We ran the study of adsorption in BEEF-vdW (on RPBE's structures) on the (201) surface plane of tetragonal molybdenum iron boride (Mo2FeB2) [P4/mbm] (slab: large) and found that its Bayesian error estimate σ for the adsorption energy of carbon (BEEF-vdW) is 0.21 eV, its Bayesian error estimate σ for the adsorption energy of oxygen (BEEF-vdW) is 0.18 eV and its σ_BEEF-vdW(ΔE_ads(C) − ΔE_ads(O)) is 0.29 eV. We ran the study of adsorption in BEEF-vdW (on RPBE's structures) on the (001) surface plane of tetragonal WSi [P4/nmm] (slab: large) and found that its Bayesian error estimate σ for the adsorption energy of carbon (BEEF-vdW) is 0.22 eV, its Bayesian error estimate σ for the adsorption energy of oxygen (BEEF-vdW) is 0.26 eV and its σ_BEEF-vdW(ΔE_ads(C) − ΔE_ads(O)) is 0.35 eV. We ran the study of adsorption in BEEF-vdW (on RPBE's structures) on the (001) surface plane of orthorhombic Pt3Ta [Pmmn] (slab: large) and found that its Bayesian error estimate σ for the adsorption energy of carbon (BEEF-vdW) is 0.25 eV, its Bayesian error estimate σ for the adsorption energy of oxygen (BEEF-vdW) is 0.17 eV and its σ_BEEF-vdW(ΔE_ads(C) − ΔE_ads(O)) is 0.34 eV.